Simulation summary

formula & symmetry & system & theory & result \\
\hline
NaSSbSe & #9 & - & HSE06 hybrid DFT & calculated least direct gap 1.73 eV; calculated band gap with spin-orbit coupling 1.62 eV \\
GaGeLaO$_{5}$ & #55 & wavelength: 193, thickness: 1200, diameter: 40, bias: 3, gap: HSE06, bands: semilocal & a photodiode's simulation (drift-diffusion, with HSE06's gap and AMSET on r2SCAN's bands) & photodiode bandwidth 14.03 GHz; quantum efficiency at 193 nm 100 %; bandwidth-efficiency product 14.03 GHz; saturation current density 2441.2 A/cm² \\